Within PET-OMat-S (machine-learned potential), CrMnV (Cmmm) (superlattice with 1/1 periodicity) is found to have a volume per atom of 11.8 Å³ per atom.